* Ti₂CN [I4₁/amd], vacancy-mediated migration of Cr, atomically ordered alloy, impurity substituting for titanium and paired with a vacant titanium site: DFT-r2SCAN (remark: not checked against measurements) binding energy of the solute–vacancy pair (positive values mean binding) 0.14 eV